## Sc3P [Pnma]
a learned potential, Reuss's bound at 300 K, on a structure that the potential relaxed and DFT didn't results
MLFF Reuss bound on the bulk modulus at room temperature: 76.5 GPa

## Na2O5SnSr2 [C2]
a learned potential, Reuss's bound at 300 K, on a structure that the potential relaxed and DFT didn't results
MLFF Reuss bound on the bulk modulus at room temperature: 73.5 GPa

## Pd3Tl7 [P63mc]
a learned potential, Reuss's bound at 300 K, on a structure that the potential relaxed and DFT didn't results
MLFF Reuss bound on the bulk modulus at room temperature: 65.7 GPa

## Ag2Al [Pnma]
a learned potential, Reuss's bound at 300 K, on a structure that the potential relaxed and DFT didn't results
MLFF Reuss bound on the bulk modulus at room temperature: 99.9 GPa